Calculated properties

Compound	System	Functional	Remark	Result
otherwise H-covered Si(110)	band of the antisymmetric deformation of SiH3 bonded to Si (mixed with the antisymmetric deformation of SiH3 bonded to Ge; 2 modes per cell) at the reacting site after the step Si2H6(g) → SiH3* + SiH3* (at two bonded surface atoms (bare Si and bare Ge)), 1.3 nm² cell	r2SCAN+rVV10	the product may have lower forms	intensity-weighted mean harmonic frequency 928 cm^-1; harmonic frequency with H replaced by D 666 cm^-1
aqueous cleavage of the Si-O bond of SiF-O at a bridgehead of the cage Si(OSiH2O)3SiH (a cluster model of SiO2) by HF with H3O⁺	reactants plus 3 explicit H2O, preformed etchant complex conc. 1 M, associative mechanism	ωB97M-V/C-PCM//B3LYP-D4	this method missed its lab check	G_rel of the reactant complex (RC) at 25 °C, with the infinitely separated reactants set to zero 41.6 kJ mol⁻¹; Gibbs energy of activation for TS1 measured from the separated reactants (Si-F formation and H transfer, 25 °C) 88.5 kJ mol⁻¹; ΔG of the first intermediate (adduct) vs. separated reactants at 25 °C 77.1 kJ mol⁻¹; ΔG of the second intermediate vs. separated reactants (adduct, 25 °C) 53.4 kJ mol⁻¹; relative Gibbs energy of the post-reaction complex (25 °C, separated reactants as zero) 15.2 kJ mol⁻¹
baddeleyite-type HfO2	defect pair of the fluorine interstitial and a substitutional niobium impurity at the hafnium site, charge -2, spin 1, about C1 symmetry, nucleus: Hf with 7 O at 2.03 to 2.35 Å and 1 F at 2.27 Å, 3.38 Å from the atom with the most spin	DD-PBE0 on HSE06 geometries	hardly checked against measurements for such a metal; the isotropic part lacks core polarization	¹⁷⁷Hf Fermi contact hyperfine interaction 5.27 MHz; ¹⁷⁷Hf dipolar HFC A_dip (A∥ = A_iso + 2A_dip) -0.14 MHz
Sc at the Σ13 symmetric tilt grain boundary of bcc Mo with boundary plane (431) and tilt axis [-111]	Mo substitutional site, 1.7 Å off the boundary plane, 1 solute/1.01 nm²	r2SCAN meta-GGA	this method missed its lab check	energy of the segregated solute minus that of the solute on a substitutional site in bulk Mo 0.01 eV
reaction Co(tmeda)Cl2* → Co(tmeda)Cl* + Cl* on Co/Si-terminated CoSi(100) precovered with 2.6 N(CH3)2 per nm²	1.56 nm² cell, tmeda: tetramethylethylenediamine	optB88-vdW//rev-vdW-DF2	the same calculation in rev-vdW-DF2 missed its lab check on clean surfaces' barriers; an adsorbed state may be short-lived; no saddle was found on the path	E_max(proposed path) − E(adsorbed reactant) 0.15 eV
reaction Al(N(CH3)2)3* → Al(N(CH3)2)2* + N(CH3)2* on Al/Ni-terminated NiAl(110) precovered with 8.5 CO per nm²	surface cell area 1.64 nm²	RPBE//rev-vdW-DF2	the surface itself rearranges; any barrier to entering the layer is left out	E_a,app (from the gas-phase reactant) 2.68 eV
HCHO on Cp-precovered Ru(0001) (1.9 Cp/nm²)	surface cell area 1.59 nm²	rev-vdW-DF2	this method missed its lab check on clean surfaces	E_ads (negative if bound) -1.42 eV
non-crystalline In–Ga–Zn oxide with [In]:[Ga]:[Zn] = 2:3:1	Zn atom (bonded to 4 O; to 5 O without the defect; 2.67 Å from the defect) at an O vacancy (charge +2; the missing O was bonded to 2 In, 1 Ga and 1 Zn; nearest metals In at 2.3 Å, In at 2.6 Å, Zn at 2.7 Å, Ga at 2.7 Å and In at 3.4 Å)	LAK on r2SCAN geometries	such values missed their lab check; a learned potential made the glass	⁶⁷Zn quadrupole coupling C_Q (eQV_zz/h) -26.5 MHz
nitrided SiO2 on the polar faces of 4H-SiC	Si atom (bonded to 2 O at 1.65 to 1.69 Å, 1 N at 1.76 Å and 1 C at 1.90 Å; 1.9 Å from the defect's centre; 2.1 Å into the amorphous SiO2 from the interface at the Si face (0001) of 4H-SiC) at an O vacancy (charge +1; spin moment 1 μB; 2.0 Å into the amorphous SiO2 from the interface at the Si face (0001) of 4H-SiC) in a stack	PBEsol ΔSCF on HSE06 geometries	atoms' shifts narrowly missed their lab check; one small model of the interface; atoms move off their sites; the carrier is trapped on other atoms nearby; the frozen core made Si's shifts 12% too large in test molecules	initial-state component of the Si 2p CLS vs. the same atom in the defect-free cell -0.01 eV; final-state component of the Si 2p CLS vs. the same atom in the defect-free cell -0.42 eV
freestanding anatase-phase (I41/amd) TiO2 nanosheet with (101) faces and 6 cation layers	dopants in the second cation layer: 1 Ca for Ti and 1 O vacancy in a bare 2×1 cell of 39 Å²	PBEsol on r2SCAN+rVV10 geometries	the same calculation in r2SCAN+rVV10 missed its lab check	energy change on moving Ca from the film's middle to the site, negative if favorable -0.054 eV per Ca
GeSe glass	reaction Ge-Ge + HCl → Ge-Cl + H-Ge of one molecule with one Ge-Ge bond, at one 2.6 Å bond picked for a low transition state, with the attacked Ge bonded to 3 Se and 1 Ge, and the leaving Ge to 2 Se and 1 Ge at angles of 92° and 93° to the bond, with the molecule beside it, before it reacts	r2SCAN+rVV10	a learned potential made the glass	separation between the attacked Ge and the departing Ge 2.61 angstrom; distance of the molecule's chlorine atom from the attacked germanium atom 3.49 angstrom; separation between the incoming molecule's Cl and the transferred H 1.39 angstrom; Ge(leaving)–H(transferred) distance 3.15 angstrom
monoclinic ZrO2	defect pair of a substitutional tantalum impurity at the zirconium site and a substitutional magnesium impurity at the zirconium site, charge -2, spin 1/2, about C1 symmetry, nucleus: Zr with 7 O at 2.07 to 2.26 Å, 3.47 Å from the atom with the most spin	HSE06 hybrid DFT	hardly checked against measurements for such a metal; the isotropic part is numerically unsure by about 3 MHz; the isotropic part lacks core polarization	a_iso(⁹¹Zr) -5.63 MHz